compound & space group & system & functional & result \\
\hline
VCrB2 & Amm2 & - & LDA & N(E) within ~0.2 eV of E_F 0.562 states/eV per atom; mean Fermi velocity ⟨v_F⟩ 3.458 10⁵ m/s \\
HfV2SiC4 & P3m1 & at 16 GPa & TM & N(E) within ~0.2 eV of E_F 0.601 states/eV per atom \\